Computed values

We ran r²SCAN+rVV10 on AlCl3 adsorbed on a full inhibitor layer of (dimethylamino)trimethylsilane (bound by SiMe3(NMe2) → SiC5H14N* + ½ H2; 1.9 per nm²) on bare Ru(0001) (1.57 nm² cell) (remark: the inhibitors move aside, over an unknown barrier) and found that its shortest distance from the molecule's Al to an inhibitor's N is 1.99 Å, its height of the precursor Al atom above the topmost heavy atom of the undisturbed layer is 1.3 Å and its net Bader charge on the adsorbed molecule is -0.03 e.